Calculated properties

| formula | symmetry | case | method | result |
|---|---|---|---|---|
| 10H-carborundum | P3m1 | +3.6% (0001) biaxial strain, out-of-plane dimension fixed | GFN1-xTB (tight binding) | total energy per atom referenced to zero strain 44.08 meV per atom; mean in-plane normal stress in the tension-positive convention 16.07 GPa |
| ordered PtGe0.125Si0.875 | Pm | ε_biax = -2.4% in the (001) plane | SevenNet-0 (machine-learned potential) | total energy per atom referenced to zero strain 7.187 meV per atom; mean in-plane normal stress in the tension-positive convention -3.112 GPa |
| 4H-germanium | - | +2.25% (0001) biaxial strain, out-of-plane dimension fixed | Tersoff (force field) | total energy per atom referenced to zero strain 13.29 meV per atom; mean in-plane normal stress in the tension-positive convention 3.973 GPa |
| Ni2BaAsSb | I4mm | uniaxially strained by +4.5% along [001] | MACE-MPA-0 (machine-learned potential) | total energy per atom referenced to zero strain 5.596 meV per atom; longitudinal stress in uniaxial tension (+) or compression (−) 1.708 GPa |
| TiLa2CaO6 | P21/c | +1.5% strain along [010], no Poisson relaxation | DFT-LDA | total energy per atom referenced to zero strain 2.156 meV per atom; longitudinal stress in uniaxial tension (+) or compression (−) 3.483 GPa |
| ordered Mg0.5Zn0.5O | P4/mmm | uniaxially strained by -3% along [110] | rigid-ion Morse (force field) | total energy per atom referenced to zero strain 7.457 meV per atom; longitudinal stress in uniaxial tension (+) or compression (−) -9.108 GPa |
| ordered YSc0.5In0.5N2 | P2/m | ε_biax = -1% in the (010) plane | GGA-PBEsol | total energy per atom referenced to zero strain 3.243 meV per atom; mean in-plane normal stress in the tension-positive convention -3.859 GPa |
| ordered Sn0.5Ge0.5 | R-3m | +3% (0001) biaxial strain, out-of-plane dimension fixed | DFT-LDA | total energy per atom referenced to zero strain 19.68 meV per atom; mean in-plane normal stress in the tension-positive convention 3.511 GPa |
| GeSi5N8 | R-3m | +2.4% biaxial strain in the (0001) plane | GGA-PBE | total energy per atom referenced to zero strain 21.45 meV per atom; mean in-plane normal stress in the tension-positive convention 15.87 GPa |
| ZnCaO2 | P3m1 | ε_biax = +1% in the (0001) plane | PET-OMat-S (machine-learned potential) | total energy per atom referenced to zero strain 1.984 meV per atom; mean in-plane normal stress in the tension-positive convention 2.584 GPa |
| Cu2NiCo | P4mm | -3.6% (001) biaxial strain, out-of-plane dimension fixed | EAM (force field) | total energy per atom referenced to zero strain 32.74 meV per atom; mean in-plane normal stress in the tension-positive convention -14.46 GPa |
| TiSc2SiO7 | Cm | uniaxially strained by +1% along [100] | GGA-PBEsol | total energy per atom referenced to zero strain 0.730 meV per atom; longitudinal stress in uniaxial tension (+) or compression (−) 2.014 GPa |
| MoN | P63/mmc | -2.4% biaxial strain in the (0001) plane, other dimensions held | PET-OMAD-S (machine-learned potential) | total energy per atom referenced to zero strain 28.51 meV per atom; mean in-plane normal stress in the tension-positive convention -20.74 GPa |
| calcite-type gallium orthoborate | - | ε_biax = +1.5% in the (0001) plane | PET-OMat-S (machine-learned potential) | total energy per atom referenced to zero strain 6.301 meV per atom; mean in-plane normal stress in the tension-positive convention 7.164 GPa |
| cubic tin(IV) oxide | Pa-3 | ε_biax = +2% in the (111) plane | rigid-ion Morse (force field) | total energy per atom referenced to zero strain 11.05 meV per atom; mean in-plane normal stress in the tension-positive convention 7.655 GPa |
| ordered Sn0.125Si0.375Ge0.5 | Amm2 | ε_biax = +2.4% in the (010) plane | MACE-MPA-0 (machine-learned potential) | total energy per atom referenced to zero strain 9.514 meV per atom; mean in-plane normal stress in the tension-positive convention 2.606 GPa |